## Ag₆GaGe (P6̄m2, No. 187), slab: large
DFT (r2SCAN) results
adsorption energy of COOH less that of HCOO by r2SCAN: 0.83 eV

## NiCu2In5Sn (P3m1)
DFT (r2SCAN) results
remark: +0.47 eV on another face
adsorption energy of COOH less that of HCOO by r2SCAN: 0.88 eV